MS-B86bl gives a neutral Al-on-Pt antisite defect (Al_Pt) in BaPtAl2 (Cmcm) (periodic cell with 32 atoms) an electronic DOS in a window of about ±0.4 eV centered on the Fermi energy of 0.504 states/eV per atom. r2SCAN+SOC predicts that K substituting for Ba in Ba2SrGa (P4/mmm) (1 in 16) has an electronic DOS in a window of about ±0.4 eV centered on the Fermi energy of 0.957 states/eV per atom. DFT (PBEsol) predicts that a neutral Cu-on-Co antisite defect (Cu_Co) (4-fold site) in Y2CuCo3Ge4 (P-4m2) (periodic cell with 30 atoms) has an electronic DOS in a window of about ±0.4 eV centered on the Fermi energy of 0.670 states/eV per atom, a spin polarization around the Fermi energy of -5.56 %, a total spin magnetic moment of the cell of 1.139 μB and a largest single-site spin moment (m_max) of 0.578 μB. r2SCAN+SOC predicts that Ca2Pd4Ga3Sb (P-4m2) has an electronic DOS in a window of about ±0.4 eV centered on the Fermi energy of 0.429 states/eV per atom. DFT (r2SCAN) gives Pt incorporated on the Pd sublattice (Pt_Pd) in PdAgZn2 (Fm-3m) (1-in-8 replacement) an electronic DOS in a window of about ±0.4 eV centered on the Fermi energy of 0.292 states/eV per atom. DFT-LDA predicts that neutral interstitial Hf (Hf_i) in Hf2NbS3Te3 (P3m1) (periodic cell with 36 atoms) has an electronic DOS in a window of about ±0.4 eV centered on the Fermi energy of 0.347 states/eV per atom. DFT (r2SCAN) gives Sb incorporated on the Ge sublattice (Sb_Ge) (site 4 of 5) in Ge5Si3C6 (Cm) (1-in-15 replacement) an electronic DOS in a window of about ±0.4 eV centered on the Fermi energy of 0.138 states/eV per atom. DFT (PBEsol) gives a neutral Zn vacancy defect (Vac_Zn) in YZrZn (Cmcm) (periodic cell with 36 atoms) an electronic DOS in a window of about ±0.4 eV centered on the Fermi energy of 0.887 states/eV per atom. r2SCAN+rVV10 gives Hf2CoSb (P21/m) an electronic DOS in a window of about ±0.4 eV centered on the Fermi energy of 0.588 states/eV per atom. r2SCAN+D3(BJ) gives Hf4C3S (R-3m) an electronic DOS in a window of about ±0.4 eV centered on the Fermi energy of 0.302 states/eV per atom. WC gives YbAgGe (P-62m) an electronic DOS in a window of about ±0.4 eV centered on the Fermi energy of 4.243 states/eV per atom. r2SCAN+D4+SOC predicts that a neutral Ba vacancy defect (Vac_Ba) (next to 2 Ag and 1 Au) in Ba8AuAg3 (R-3m) (periodic cell with 24 atoms) has an electronic DOS in a window of about ±0.4 eV centered on the Fermi energy of 1.003 states/eV per atom. HISS gives Mo incorporated on the vanadium sublattice (Mo_V) (site 2 of 4) in HfTa3V4C8 (Pm) (1-in-8 replacement) an electronic DOS in a window of about ±0.4 eV centered on the Fermi energy of 0.291 states/eV per atom. MS1 predicts that Cd incorporated on the Tl sublattice (Cd_Tl) in Li3Tl (Fm-3m) (1-in-8 replacement) has an electronic DOS in a window of about ±0.4 eV centered on the Fermi energy of 0.374 states/eV per atom. DFT (PBEsol) gives In substituting for Ga in TiCoPdGa (F-43m) (1 in 8) (remark: doubtful) an electronic DOS in a window of about ±0.4 eV centered on the Fermi energy of 0.733 states/eV per atom, a spin polarization around the Fermi energy of -2.90 % and a largest single-site spin moment (m_max) of 0.990 μB. vdW-DF gives LiScTiRuO6 (P2_1) an electronic DOS in a window of about ±0.4 eV centered on the Fermi energy of 0.329 states/eV per atom, a spin polarization around the Fermi energy of -68.14 % and a largest single-site spin moment (m_max) of 1.340 μB. HLE17 gives TaSn3Se8 (P-3m1) an electronic DOS in a window of about ±0.4 eV centered on the Fermi energy of 0.234 states/eV per atom. DFT (PBEsol) predicts that a neutral Mo vacancy (next to 1 V and 7 W) in VW5Mo6 (Immm) (24-atom cell) has an electronic DOS in a window of about ±0.4 eV centered on the Fermi energy of 0.578 states/eV per atom. hybrid DFT (HSE06) predicts that a neutral Al vacancy defect (Vac_Al) (11-fold site) in Ir2CoAl4 (R-3m) (periodic cell with 28 atoms) has an electronic DOS in a window of about ±0.4 eV centered on the Fermi energy of 0.387 states/eV per atom. DFT (r2SCAN) gives a neutral Ge vacancy defect (Vac_Ge) (site 3 of 4) in SnSi5C2Ge4 (P3m1) (periodic cell with 36 atoms) an electronic DOS in a window of about ±0.4 eV centered on the Fermi energy of 0.180 states/eV per atom. HISS gives P incorporated on the B sublattice (P_B) (site 2 of 3) in Mg2Al3B10 (P6/mmm) (2.5% P doping) an electronic DOS in a window of about ±0.4 eV centered on the Fermi energy of 0.079 states/eV per atom. HSE03 gives Na incorporated on the Ni sublattice (Na_Ni) in Ni2B (I4/mcm) (1-in-16 replacement) an electronic DOS in a window of about ±0.4 eV centered on the Fermi energy of 0.393 states/eV per atom. DFT (PBEsol) predicts that Hf2AlSi2 (Immm) has an electronic DOS in a window of about ±0.4 eV centered on the Fermi energy of 0.415 states/eV per atom. r2SCAN+rVV10 predicts that NbMoS2Se2 (Imm2) has an electronic DOS in a window of about ±0.4 eV centered on the Fermi energy of 0.350 states/eV per atom.